Computed values

compound & symmetry & method & average of the 4 shortest interatomic distances from the In site [Å] \\
\hline
In8Te2Se5S & Pm & PBE+D3(BJ) & 2.721 \\